Simulation summary

Calculations on Ag3 Sc5 (#123) with DFT-r2SCAN yield a ΔE_f of -0.19 eV/atom.